DFT results

According to r2SCAN, a C3≡Si• dangling bond near the Al2O3/4H-SiC(0001) interface (0.8 Å into the 4H-SiC from interface 1, the Si face, (0001), of 4H-SiC against Al2O3, total charge 0, reaction: Si• + H2O → Si-OH + H) (remark: one path at one site in one model; an end point may not be fully relaxed; the path dips below its end; more than one step, with one saddle converged; only H's modes are counted, with one too many at the saddle; not checked against measurements) has a zero-point correction to the forward barrier (with hydrogen) of -0.010 eV, a zero-point correction to the forward barrier (with deuterium) of -0.007 eV, a zero-point correction to the reverse barrier (with hydrogen) of 0.258 eV, a zero-point correction to the reverse barrier (with deuterium) of 0.183 eV, a zero-point correction to the reaction energy (with hydrogen) of -0.268 eV and a zero-point correction to the reaction energy (with deuterium) of -0.190 eV.

At the r²SCAN+rVV10//rev-vdW-DF2 level, C-precovered Rh(111) (4.0 C per nm²) with adsorbed HCO (1.01 nm² of surface per periodic cell) (remark: the same calculation in rev-vdW-DF2 missed its lab check on clean surfaces; an adsorbed state may be short-lived; the slab's lower magnetic state isn't used) shows a change in adsorption energy from the clean surface (positive if weaker) of 0.24 eV.

At the HSE06 ΔSCF level, a Y atom (bonded to 5 O at 2.14 to 2.32 Å; 2.1 Å into the amorphous Y2O3 from the interface) in a stack of a-Y2O3 on a-SiO2 (remark: atoms' shifts narrowly missed their lab check; one small model of the interface) shows a core-level Y 3d binding-energy shift (relative to the mean line inside the amorphous Y2O3) of 0.52 eV.

At the r2SCAN level, a free-standing 2.92 nm thick (110) film of W (Im-3m) (13 monolayers) (remark: this method missed its lab check on elements' work functions) shows a work function of 4.86 eV.

At the r²SCAN+rVV10 with HSE06 band edges level, interstitial Si in trigonal Te (P3121) (in the growth that favours it most, with chemical potentials relative to the elements of -0.24 eV for Si) (remark: an unsure finite-size correction; a lower state may be missing; the defect may not keep this charge in a larger cell; not checked against measurements) shows a formation energy with Fermi level at valence band top (charge -1) of 2.99 eV.

At the LDA level, a 4-layer stack of MoSi2N4 in AbBcBbA BcCaCcB CaAbAaC AbBcBbA stacking (stacking listed bottom to top, anions in uppercase) (remark: not checked against measurements) shows a spacing between the facing atomic planes of layers 1 and 2 (from the bottom) of 2.998 Å, a spacing between the facing atomic planes of layers 2 and 3 (from the bottom) of 2.996 Å and a spacing between the facing atomic planes of layers 3 and 4 (from the bottom) of 2.998 Å.

At the transition-state theory on r²SCAN+rVV10 level, the reaction ZrCl4 → ZrCl3* + Cl* on amorphous Si3N4 with 4.3 NH2 and 4.3 NH per nm² (1.16 nm² cell, gas at 10 Pa) (remark: this method missed its lab check on sticking probabilities; its edge-sharing tetrahedra may be unusually reactive; one patch of a glass that a learned potential made; the slab has a lower form; with estimated vibrations) shows a log10 of the prefactor of the reaction from the adsorbed state in s⁻¹ (250 °C) of 12.6 and a log10 of the rate constant of the reaction from the adsorbed state in s⁻¹ (250 °C) of -0.1.

At the r²SCAN+rVV10 level, the reaction RuCp2 → C10H9Ru* + H* (by C-H scission; RuCp2 = bis(cyclopentadienyl)ruthenium) at a full inhibitor layer of butanal (bound by butanal → C4H7O* + ½ H2; 3.8 per nm²) on Ru(0001) (clean surface) (cell footprint 1.57 nm²) (remark: the inhibitors move aside, over an unknown barrier) shows a Bader charge of the reacting Ru atom at the transition state of 0.15 e, a Bader charge of the reacting C atom at the transition state of -0.26 e and a Bader charge of the reacting H atom at the transition state of -0.05 e.